DFT results

[r2SCAN+rVV10] o-Hf0.5Zr0.5O2 (Pca2₁, polar) with 3.12% of O sites vacant and uncompensated, polar-phase (001) in-plane lattice, ε∥ = -2%, this phase in its lowest-energy epitaxial orientation, single quasirandom Hf16Zr16O62 supercell: CN_eff(Hf) = 6.7, mean bond length at Hf sites = 2.132 angstrom, CN_eff(Zr) = 6.3, mean bond length at Zr sites = 2.140 angstrom, CN_eff(O) = 3.4, mean bond length at O sites = 2.134 angstrom